rhodium iridium telluride RhIr₂Te₆ (C2/m); GGA-PBEsol; near-Fermi-level density of states (DOS, window half-width ≈ 0.4 eV) 0.285 states/eV per atom; GH 49.52 GPa; Young's modulus (Voigt–Reuss–Hill average) 126.9 GPa; Poisson's ratio νH in the Hill approximation 0.281
ZrTi₆Sn₄ intermetallic (R-3m); HSE; calculated band gap 0.00 eV
PdAuIn₂ intermetallic (P4/mmm), substitutional Mn impurity at the Pd site, substitution level 1/8; LDA; near-Fermi-level density of states (DOS, window half-width ≈ 0.4 eV) 0.326 states/eV per atom; DOS spin polarization near EF -12.23 %; net magnetic moment of the simulation cell (spin only) 3.511 Bohr magnetons; largest atomic spin magnetic moment 3.405 Bohr magnetons
strontium platinum silicide SrPt₃Si₂ (P6/mmm), substitutional Sb impurity at the Si site, 16.7% Sb-doped; r2SCAN+SOC; near-Fermi-level density of states (DOS, window half-width ≈ 0.4 eV) 0.450 states/eV per atom
tantalum niobium carbide Ta₄NbC₄ (I4/m), (001) surface, 4.4 Å slab; HISS+SOC (remark: doubtful: it includes the strain energy of another functional's geometry); surface energy γ 2.27 J m⁻²
L12 TiPd3 (Pm-3m), Li substituting for Pd, 1 in 24; PBEsol+SOC; substitution energy 1.06 eV
F1 Ga1 S1 (Pnnm), 2D slab, 1-layer slab; r²SCAN; ionization potential (IP) 8.91 eV
C2 S1 Se1 Ti4 (P-6m2); PET-OMat-S (machine-learned potential); formation energy from the elements -1.18 eV atom⁻¹
Pd4Ni, (001) film, about 9 Å thick ({100} on the underlying cubic axes), with Pt for the outermost Pd; LDA; calculated band gap 0.00 eV
Sc2Co2Si (Immm), (100) surface, 7.5 Å film; HSE; work function 3.64 eV
Mn2Ga2Si (P-3m1), (0001) surface, 14.9 Å film; r²SCAN; surface energy γ 1.54 J m⁻²
magnesium mercury zinc sulfide MgHgZn₄S₆ (P3m1), neutral Mg on the Zn site (site 4 of 4), 36 atoms per supercell, pure elements as reference; PBEsol+D3(BJ) (remark: doubtful: it includes the strain energy of another functional's geometry); ΔEf -1.57 eV